1. monoclinic CH₄ in C2/c, No. 15, under an applied pressure of 4 GPa: HSE06+D3 longest distance from H to its first shell of neighbours 1.085 Å, change in volume -28.86 %
2. monoclinic SnH₄ in C2/c, No. 15: HSE06+D3 longest distance from H to its first shell of neighbours 1.705 Å
3. monoclinic KCuH₂ in C2/m, No. 12, under uniaxial strain of +3% in the [001] direction: DFT-PBEsol longest distance from H to its first shell of neighbours 1.699 Å, mean transverse strain -0.285 %
4. monoclinic CsRbH₄N₂ in Pm, No. 6, biaxially strained by -1.5% in the (001) plane: DFT-r2SCAN longest distance from H to its first shell of neighbours 1.025 Å, strain normal to the (001) plane 0.955 %